crystal & symmetry & method & result \\
\hline
C$_{9}$H$_{7}$BrCuN$_{3}$O$_{2}$ & No. 2 & r2SCAN+rVV10 & magnitude of the Br quadrupole coupling constant 109 MHz; max. NQR freq. (Br) 60.4 MHz \\
intermetallic LaPt$_{4}$Zn & No. 216 & r2SCAN & ΔH$_{f}$ -0.83 eV/atom \\